PBEsol run on double perovskite Ba₂ZnWO₆, uniaxial strain ∥ [110]: +1.2% (remark: doubtful) finished: me* = 1.43 mₑ